First-principles data

low-density a-InGaZnO4 (ρ = 4.75 g/cm³), In atom (neighbours O at 2.09, 2.11, 2.14, 2.14 and 2.29 Å; nearest metal Ga at 3.08 Å; 3.02 Å from the defect) at an O vacancy (charge +1; the missing O was bonded to 1 Ga and 2 Zn; nearest metals Ga at 1.8 Å, Zn at 2.6 Å, Zn at 2.8 Å, In at 3.0 Å and Ga at 3.7 Å) | r²SCAN (remark: not checked against measurements; a learned potential made the glass; this method's Ga and In couplings were 30 to 70% too small in two measured radicals; the isotropic part lacks core polarization; this form is never the stable one in HSE06) | isotropic hyperfine parameter a for In-115 -22.1 MHz | smallest-magnitude principal value of the ¹¹⁵In hyperfine tensor -19.7 MHz | ¹¹⁵In A-tensor principal value (middle by absolute value) -22.5 MHz | strongest principal hyperfine coupling to the indium-115 nucleus -24.0 MHz